Simulation summary

r²SCAN gives orthorhombic Cu4AuGa [Pmmn] a DOS at EF of 0.29 per eV per atom.

r²SCAN gives monoclinic La6Ru2Ga [C2/m] a DOS at EF of 0.95 per eV per atom.

r²SCAN gives hexagonal Ta5Al3B [P6_3/mcm] a DOS at EF of 0.24 per eV per atom.

r²SCAN+rVV10 predicts that Ba6Pt2AsI3 [C2/m] has a DOS at EF of 0.67 per eV per atom.

r²SCAN predicts that monoclinic Ag6Ga5 [C2/m] has a DOS at EF of 0.29 per eV per atom.

r²SCAN predicts that hexagonal Sc4AuC3 [P6_3/mmc] has a DOS at EF of 0.31 per eV per atom.

r²SCAN gives orthorhombic TiMoP2 [Imm2] a DOS at EF of 0.12 per eV per atom.

r²SCAN predicts that MoMnGa [I4mm] has a DOS at EF of 0.53 per eV per atom.